Simulation summary

ZnMg3S4 [Pmn2_1] (species: Mg Zn) was studied in DFT (r2SCAN), where its energy to give off solid Mg equals 3.35 eV per Mg atom, its mass that the first step gives off as Mg equals 27.4 %, its energy to give off solid Zn equals 1.96 eV per Zn atom and its mass that the first step gives off as Zn equals 24.5 %.
Mg4Rh7P6 [Im-3m] was studied in DFT (r2SCAN), where its energy to give off solid Mg equals 0.98 eV per Mg atom and its mass that the first step gives off as Mg equals 9.7 %.
HgMg3Te4 [I-42m] was studied in DFT (r2SCAN) (remark: the crystal is unstable), where its energy to give off solid Mg equals 2.05 eV per Mg atom.
Within DFT (r2SCAN), BiMg3Sb [P3m1] (remark: the crystal is unstable) is found to have an energy to give off solid Mg of 0.49 eV per Mg atom.